DFT results

crystal; symmetry; system; measured; method; remark; result
first-order saddle point on the gas-phase ligand-exchange pathway from SiH2I2 + SnCl4 to SiHClI2 + SnHCl3; -; singlet-state reaction; -; ωB97X-D3(BJ); -; "interatomic distance R(Sn-H) of the incipient bond 1.89 Å; MBO of the forming Sn–H bond 0.43"
nickel disilicide (NiSi2); -; loosely packed step along the [11-2] direction on the (111) facet, C1 (fluorite) structure, non-reconstructed stepped (597) surface, whole Si-Ni-Si sandwich outermost, one-layer steps between 13.3 Å terraces, energetically second most favourable edge in PBEsol halfway between the chemical potential limits, edge coordination down to 5 at Si, surplus of 1 Si per step period over crystal and terraces; -; RPBE on rescaled PBEsol geometries; such dipoles came out smaller than the few measured ones; dipole moment per step-edge period μ_step (positive for a work function decrease) -0.237 D
beta-trisilicon tetranitride; -; Se at the N position, +1 charged defect at the 2c N site on the threefold rotation axis; -; PBEsol (partly with r2SCAN force constants) + T-matrix; "not checked against measurements; the defect's scattering is probably a little low; a charged defect's resonance can depend on the cell's size; this method makes the pure crystal's conductivity far too high"; frequency of the lowest phonon-scattering resonance, sharp or broad, determined from scattering phase shifts 3.2 THz
TaN; Fm-3m; free-standing 0.47 nm thick (110) film, 3 atomic layers; -; PBEsol + non-self-consistent spin-orbit coupling on rescaled r2SCAN geometries; functionals differ widely on its moments; N(EF) 0.571 states/(eV atom)
saddle point for B migration into the W(100) surface; -; 1.2 × 10¹⁴ B atoms/cm², between the preferred subsurface site in the top 2.15 Å and the preferred site 2.15–4.3 Å deep; -; rev-vdW-DF2; -; "lower frequency of the two B modes orthogonal to the reaction coordinate in a rigid host 772 cm^-1; vibrational wavenumber of B in the frozen host (upper of two modes normal to the path) 801 cm^-1"
a 5-atom Re cluster on bare AlN(10-10); -; lowest form found, unreacted with the surface; -; r2SCAN+rVV10; "this method missed its lab check; a larger cell may hold a lower, longer shape"; "energy gain per atom on clustering of isolated adatoms (positive if clustering is favorable) 2.46 eV; energy cost of splitting off one atom as an isolated adatom 3.03 eV; excess energy per atom relative to the bulk metal 2.77 eV; per-atom atomisation energy of the adsorbed cluster into gas-phase atoms, leaving the clean slab 5.19 eV; energy to split into supported clusters of 3 and 2 atoms 2.96 eV"
hydroxylated (101) face of α-cristobalite SiO2 with 4.9 OH nm⁻² present as single silanols; -; band of the antisymmetric Hf-Cl stretch of Cl bonded to Hf (one mode per cell) at the reacting site after the step Y-O-H* + HfCl4 → Y-O-HfCl3* + HCl (earlier: YCp3 binds at O-H and loses Cp as CpH, then H2O replaces the grafted group's Cp with OH, releasing CpH (twice)), supercell cross-section 1.6 nm²; -; DFT (PBEsol); "not checked against measurements; another conformer than in r2SCAN+rVV10; one OH had gained or lost an atom beforehand, which the equation doesn't show; the product may have lower forms; less sure, as it couples to atoms that were held; rough, from few k-points"; IR intensity per cell summed over both in-plane directions 110 km/mol
iridium monosilicide (IrSi); Pnma, orthorhombic; diffusion of interstitial Cl; -; PBEsol on rescaled r2SCAN geometries; "not checked against measurements; the small cell strains the interstitial, raising its energy; the small cell strains the saddle, raising its energy"; "migration energy for three-dimensional diffusion excluding zero-point energy 1.35 eV; 3D diffusion barrier with r2SCAN zero-point correction 1.34 eV"
diffusion of silver in bulk copper; -; -; -; r2SCAN meta-GGA; this method missed its lab check; migration barrier of the Ag_Cu–V_Cu complex 0.80 eV
hydroxylated α-Al2O3 substrate, (0001) face, bridging OH site density 15.3 nm⁻²; -; "reaction O-H* + O-BCl2* → (O)2BCl* + HCl (later ligand exchange; following O-H* + BCl3 → O-BCl2* + HCl; the grafted B is bonded to one O of the surface), periodic surface cell, 1.37 nm²"; -; ωB97M-V//r2SCAN+rVV10; r2SCAN+rVV10 missed its lab check on barriers; "forward barrier, highest climb from a minimum to a saddle point 0.51 eV; ΔE‡_rev, largest rise from a minimum to a saddle 0.85 eV"
amorphous InGaZnO4 with 6.9 OH/nm²; -; band of the O-H stretch of weakly hydrogen-bonded OH bonded to Ga and W (one mode per cell) at the reacting site before the step O-WF5* + H2O → O-WF4(OH)* + HF (earlier: WF6 binds at O-H and loses F as HF), supercell cross-section 1.2 nm²; -; DFT (PBEsol); one small patch, and a learned potential made the glass; bond length averaged over the stretching bonds 0.983 Å
amorphous oxide with a metal composition of In:Ga:Zn = 3:1:1; -; "O atom (bonded to 1 In and 2 Ga; 2.98 Å from the defect) at an O vacancy (charge 0; the missing O was bonded to 4 In; nearest metals In at 1.8 Å, In at 1.9 Å, In at 2.3 Å, In at 2.8 Å and Zn at 3.8 Å)"; -; r2SCAN meta-GGA; "such values missed their lab check; a learned potential made the glass; the structure isn't a minimum in HSE06; includes a lasting rearrangement of the glass"; "oxygen-17 quadrupolar coupling C_Q 5.41 MHz; asymmetry ηQ of the quadrupole coupling tensor 0.33"
etch reaction of Ge(GeH3)2(OH)-GeH3 with NH4⁺/HF2⁻ (germanium cluster model, Ge-Ge bond breaking, aqueous); -; extra explicit H2O: 3, etchant: 1 mol/L, preassociated, pathway: direct, no adduct; -; LC-ωPBE-D3(BJ)/SMD//B3LYP-D4; "this method missed its lab check; the change with temperature is unreliable; ωB97M-V's barriers for Ge and SiGe are far above those from measured etch rates"; decadic logarithm of the Eyring–Polanyi rate per bond in s⁻¹ at 80 °C with the pre-formed etchant complex at 1 mol dm⁻³ -10.5
Co dissolved interstitially in a-SiCN:H with 21% H; -; charge state q = 0, lowest-energy site per supercell, averaged over supercells; -; DD-PBE0 on r2SCAN geometries; "not checked against measurements; the glass is a bond-switching model; the guest binds to a flaw of the glass in some cells; the glass settled further in some cells"; E_sol (ref. free Co atom) -2.77 eV
borophosphosilicate glass with three B and two P to 14 Si (modelled as Si28B6P4O75); -; reaction Si-O + HBr → Si-Br + H-O of one molecule with one Si-O bond, at one 1.62 Å bond picked as typical, with the attacked Si bonded to 4 O, and the leaving O to 2 Si at an angle of 142° to the bond, in the product; -; r2SCAN+rVV10; "the glass is a bond-switching model; the attacked bond doesn't fully break"; "partial charge of the attacked silicon from Bader analysis 3.16 e; net Bader charge on the departing O -1.55 e; net Bader charge on the reacting molecule's Br -0.68 e; partial charge (Bader) on the transferred H 0.72 e"
short-circuited Al(111)/wurtzite Al0.67Sc0.33N(0001)/Al(111) capacitor; -; 8 cation planes thick, ordered alloy with zigzag chains of the rarer cation, fcc Al strained to fit the film, abrupt single-domain model, polarized from bottom to top, with one N vacancy in the outermost layer at the bottom interface, one per 55 Å², neutral cell, planes counted from the interface that the polarization points away from; -; r2SCAN+rVV10; "not checked against measurements; an electrode reconstructed"; "shift of the local bands in cation layer 1 caused by the defect, measured from the Fermi energy -0.26 eV; shift of the local bands in cation layer 2 caused by the defect, measured from the Fermi energy -0.04 eV; shift of the local bands in cation layer 3 caused by the defect, measured from the Fermi energy -0.01 eV; shift of the local bands in cation layer 4 caused by the defect, measured from the Fermi energy -0.01 eV; shift of the local bands in cation layer 5 caused by the defect, measured from the Fermi energy 0.00 eV; shift of the local bands in cation layer 6 caused by the defect, measured from the Fermi energy 0.01 eV"
W_2/ML-WS2 (ML = monolayer); -; lowest-energy geometry found, no chemical reaction with the support; -; r2SCAN+rVV10; "this method missed its lab check; the intact adatom is only metastable; rests on an intact structure that is metastable against reacting with the surface"; "energy gain per atom on clustering of isolated adatoms (positive if clustering is favorable) 1.43 eV; energy cost of splitting off one atom as an isolated adatom 2.86 eV"
bare Si(100), with buckled dimers (p(2×2)); -; "surface Si atom (bonded to 3 Si, and to Pt of the adsorbate; 0.2 Å below the adsorbate-free surface's top heavy atom) beside intact adsorbed Pt(MeCp)Me3, coverage 0.85 per nm²"; -; HSE06 ΔSCF on r2SCAN+rVV10 geometries; "its lab check passed, but had no case like this; partly dissociated, with a bond stretched by over 18%; at best metastable, as a reacted form is lower"; binding energy offset of the silicon 2p3/2 photoemission peak from the substrate's own peak 0.55 eV
monoclinic HfO2; P21/c; Si on Hf's site next to a vacancy of O, on the O site with 3 Hf neighbours at a mean 2.08 Å, net spin 1 μB at charge +1 and 0 μB at charge 0, in a metastable form at charge 0; -; HSE06 + one-dimensional multiphonon theory; "one charge is never the lowest (negative U); near or past the s-wave limit, so it only shows fast capture; such values missed their lab check badly, and real capture can be far faster"; "direct MPE electron capture cross section at 300 K (initial charge +1) 8e-13 cm²; direct MPE electron capture cross section at 150 K (initial charge +1) 1.7e-12 cm²; direct MPE electron capture cross section at 450 K (initial charge +1) 4.8e-13 cm²; nonradiative electron capture coefficient at 300 K, direct multiphonon emission, for a center initially in charge state +1 7.5e-06 cm³/s; Ea of the electron capture cross section around 300 K, defect initially in charge state +1 -0.03 eV"
h-BN; P63/mmc; B on N's site next to O on N's site, at the measured lattice, charge 0, spin 1/2, about C1 symmetry, nucleus: N with 3 B at 1.44 to 1.45 Å, 3.27 Å from the atom with the most spin, the higher in isotropic coupling's size of 2 such; -; r2SCAN on HSE06 geometries; in a test radical the isotropic part was over 25% off the all-electron value; "a_iso(¹⁴N) 4.74 MHz; axial part b of the ¹⁴N hyperfine interaction (A∥ = a_iso + 2b) 1.15 MHz"
Br-adsorbed Ag(111) (θ = 3.5 Br/nm², initially adsorbate-free surface); -; removal of one surface atom as AgBr(g), 0.86 nm^2 surface supercell; -; rev-vdW-DF2//r2SCAN+rVV10; "not checked against measurements; an upper bound"; ΔE_removal at the most favorable site found, with any ligands drawn from the surface 3.23 eV
perovskite-phase BaZrO3 with 1 tungsten substituted for zirconium and 1 barium vacancy for every 8 formula units; -; lowest-energy configuration found, zero stress, space group R3m, pseudocubic axes with a ≤ b ≤ c; -; DFT (PBEsol); "not checked against measurements; includes local shifts around the defects"; "mean polar off-centring of zirconium along the a axis 0.039 Å; average Zr polar off-centering along b 0.039 Å; c component of the average Zr polar displacement 0.039 Å; ionic dipole moment per unit volume from formal charges 9.9 μC/cm²"
zirconium(IV) silicate (ZrSiO4); I41/amd, tetragonal; vacancy-Y pair (V_O–Y_Zr), charge 0, spin 1/2, about Cs symmetry, nucleus: Zr with 7 O at 2.08 to 2.25 Å, 3.14 Å from the atom with the most spin; -; DD-PBE0 on HSE06 geometries; "this charge is never the stable one; the isotropic part lacks core polarization"; anisotropic component (A∥ − A_iso)/2 of the ⁹¹Zr hyperfine tensor -2.70 MHz
zinc-blende ZnS; F-43m, cubic; Ag at the Zn position, spin magnetic moments of 1 and 0 μB in charge states 0 and -1, respectively; ZnS (phase not stated): defect level above the valence band = 720 meV, or 0.72 eV (for Ag, acceptor), defect level above the valence band = 0.8 eV (for Ag, acceptor, approximate); DD-r2SCAN; -; "acceptor ionization energy (0/-1) 0.80 eV; Ec − ε(0/-1) 3.14 eV"
zincite (zinc monoxide); -; zinc–oxygen divacancy (V_Zn–V_O), spin magnetic moments of 1 and 0 μB in charge states +1 and 0, respectively; -; r2SCAN + one-dimensional multiphonon theory with HSE06 coupling; "one charge would lose its carrier to a band; such values missed their lab check badly, and real capture can be far faster"; hole capture cross section by direct multiphonon emission at 300 K for the defect in charge state 0 5.9e-16 cm²
hafnium zirconate (HfZrO4); P21, monoclinic; Pt at the Hf position, ordered alloy; -; HSE06 hybrid DFT; "spin-orbit coupling matters here, and is left out; less sure for a partly filled d or f shell; a charge may not be stable; the host's gap may be too narrow"; "acceptor ionization energy (0/-1) 2.88 eV; Ec − ε(0/-1) 2.85 eV; ε(-1/-2) − Ev 3.10 eV; Ec − ε(-1/-2) 2.64 eV"
amorphous oxide of Ga and Zn in the atomic ratio 5:1; -; "O atom (bonded to 2 Ga and 1 Zn; 3.27 Å from the defect) at an O vacancy holding two H (charge 0; as two H on metals; the missing O was bonded to 3 Ga; nearest metals Ga at 1.7 Å, Ga at 1.9 Å, Ga at 2.1 Å, Zn at 2.9 Å and Ga at 3.0 Å)"; -; r2SCAN meta-GGA; "such values missed their lab check; a learned potential made the glass"; "oxygen-17 quadrupolar coupling C_Q 6.05 MHz; asymmetry ηQ of the quadrupole coupling tensor 0.28"
amorphous In-Zn oxide (In:Zn = 1:3); -; In atom (bonded to 6 O at 2.13 to 2.36 Å), defect-free, quenched sample 7; -; LAK on r2SCAN geometries; "such values missed their lab check, which had only other elements; a learned potential made the glass"; QCC C_Q for In-115 -103 MHz
gas-phase reaction Ru(C2H5)Cp(CO)2 + SiH(OSiH3)3 → RuH(C2H5)(CO)2 + Si(OSiH3)3(cyclo[CHCHCHCHCH]); -; "second reactant: a molecular model of a hydride; surface modeled: silica"; -; transition-state theory with Eckart tunneling on PBE0-D3(BJ)//ωB97X-D3(BJ); not checked against measurements; "log₁₀[k∞(100 °C)/(cm³ molec⁻¹ s⁻¹)] -41.7; log₁₀[k∞(200 °C)/(cm³ molec⁻¹ s⁻¹)] -36.5; log₁₀[k∞(300 °C)/(cm³ molec⁻¹ s⁻¹)] -33.0; log₁₀[k∞(400 °C)/(cm³ molec⁻¹ s⁻¹)] -30.6"
one C atom on free-standing graphene with a V6 pore whose 6 edge carbons are each capped by one H; -; at a site where it displaces an atom of the sheet; -; r2SCAN+rVV10; bonds of the sheet break open; "guest–midplane distance 0.00 Å; lateral distance from the defect center 1.58 Å; shortest distance between the guest C and the H atoms of the sheet 1.10 Å; shortest distance from the guest C to the sheet's C 1.58 Å"
amorphous oxide of Ga and Zn in the atomic ratio 2:1; -; "O atom (bonded to 2 Ga and 1 Zn; 2.95 Å from the defect) at an O vacancy holding one H (charge -1; as H on metal; the missing O was bonded to 3 Ga; nearest metals Ga at 1.6 Å, Ga at 1.7 Å, Ga at 2.2 Å, Zn at 3.3 Å and Ga at 3.5 Å)"; -; LAK on r2SCAN geometries; "such values missed their lab check; a learned potential made the glass; metals trap two of the electrons; the sign means little, as η is near 1"; oxygen-17 quadrupolar coupling C_Q -5.27 MHz
bare (100) face of TiN; -; "Cl atom (in Cl2P; bonded to P, and to Ti of the surface; one of 2 alike) of reacted PCl3 (split into Cl2P (on Ti) and Cl (on Ti)), adsorbate coverage of 0.86 per nm²"; -; RPBE ΔSCF on r2SCAN+rVV10 geometries; "not checked against measurements; other products may be lower"; Cl 2p3/2 BE shift (after adding the work function of the surface without adsorbates, reference: Cl attached to P in PCl3 vapor) -4.16 eV